compound, theory, remark, electronic contribution to the reaction energy [eV], "free energy change of the reaction at 200 °C, 1 bar of each gas [eV]", "free energy change of the reaction at 300 °C, 1 bar of each gas [eV]", "free energy change of the reaction at 400 °C, 1 bar of each gas [eV]"
reaction 7/2 [Al(N(CH3)2)3]2(g) + ZrI4(g) → ZrAl3(s) + 4 Al(N(CH3)2)2I(g) + 13 CH3NCH2(g) + 13/2 H2(g), r2SCAN+rVV10//rev-vdW-DF2, "this method missed its lab check, putting depositions too far uphill", 27.02, 9.82, 6.77, 3.71